## gas-phase dissociative ionization e⁻ + GeMe(OH) → Ge(OH) + CH3⁺ + 2 e⁻
B2GP-PLYP-D3(BJ)//ωB97X-D3(BJ) results
remark: not checked against measurements
thermodynamic energy threshold E_thr at 0 K: 12.51 eV